Crystal  Space group  System  Functional  Remark  Result  experiment
W2SSe3  P-6m2  -  r2SCAN+D3(BJ)  -  unit-cell edge length a 3.264 Å; lattice parameter c 25.82 Å  -
Zn5S2Se2Te  Imm2  (100) surface, 4.0 Å film  optB88-vdW  -  computed energy gap 1.77 eV  -
CsGaS2-mC16  -  neutral Ga monovacancy, cell size N_atoms = 32  PBE+D3(BJ)  doubtful  total spin magnetic moment of the cell 0.000 μ_B; highest spin moment of any atom 0.000 μ_B  -
Fe2AlB2  Cmmm  C on the B site, x_C = 10%  DFT (PBE)  -  electron spin polarization in an energy window around E_F -13.80 %; total spin magnetic moment of the cell 13.44 μ_B; highest spin moment of any atom 1.407 μ_B  -
BaSrNb2O6  P4/mmm  neutral O vacancy (site 3 of 3), 30-atom cell  DFT (PBE)  -  electronic DOS in a window of about ±0.4 eV centered on the Fermi energy 0.267 states/eV per atom  -
beta-MoSi2  P6222  Ga on the Si site, 1 in every 18 substituted  DFT (PBEsol)  -  computed ε(lowest unoccupied) − ε(highest occupied) 0.000 eV  -
Ta2Ag  Cmmm  neutral Ta vacancy (14-fold site), 36-atom cell, Ag-rich  r2SCAN meta-GGA  -  formation enthalpy 2.55 eV  -
GaSb(110) surface  P4/mmm  5.8-Å-thick slab  PBEsol+D3(BJ)  doubtful: it includes the strain energy of another functional's geometry  E_surf 0.70 J m⁻²  -
Zr2NbSiN2  Cm  -  DFT (PBEsol)  -  electronic DOS in a window of about ±0.4 eV centered on the Fermi energy 0.438 states/eV per atom  -
RbKCu2O4(010) surface  Amm2  4.7-Å-thick slab  DFT (PBEsol)  -  E_surf 0.19 J m⁻²  -
Si  -  -  HSE06 hybrid DFT  -  computed energy gap 1.28 eV  band gap = 1.11 eV (300 K)
CoAg(11-20) surface  R-3m  6.7-Å-thick slab  DFT (PBEsol)  -  mean NN distance 2.468 Å; film thickness t from the outermost nuclear positions 5.590 Å; minimum distance between any two atoms 2.245 Å  -
CaBiS2F  P4/nmm  sheet, 2 layers  HSE06@PBE  doubtful: the k-points may have missed a band edge, or a crossing of bands  computed energy gap 0.91 eV  -
GeSi2O6  C222  -  MACE-MPA-0 (machine-learned potential)  -  formation energy -2.55 eV/atom  -
Cd3S2Se(010) surface  Imm2  12.6-Å-thick slab  Stillinger-Weber (force field)  -  E_surf 0.90 J m⁻²  -
HfOTe(11-20) surface  P3m1  5.3-Å-thick slab  DFT (PBEsol)  -  electron affinity 4.23 eV  -
Ca2SeTe  R3m  -  HSE06@PBE  -  computed E_g^dir 3.235 eV  -
GaAlO3  R3c  -  SevenNet-0 (machine-learned potential)  -  formation energy -2.45 eV/atom  -
PbGeTi2O6  I4mm  -  r2SCAN meta-GGA  -  formation energy -2.49 eV/atom  -
TiCuAl2  Pmn21  (100) surface, 8.2 Å film  DFT (PBE)  -  WF 4.30 eV  -
low quartz (SiO2)  -  -  BLYP  doubtful  hole eff. mass (directional harmonic avg.) 3.434 m_e  -
BiSbSe2Te  R3m  -  rVV10  -  atomic volume 31.0 Å3/atom  -
SrGaAl  P-6m2  -  DFT (PBEsol)  -  unit-cell edge length a 4.392 Å; lattice parameter c 4.715 Å; mass density 3.887 g/cm³; mean NN distance 2.844 Å; minimum distance between any two atoms 2.535 Å  -
PdAu(11-20) surface  R-3m  8.4-Å-thick slab  DFT-LDA  -  WF 5.45 eV  -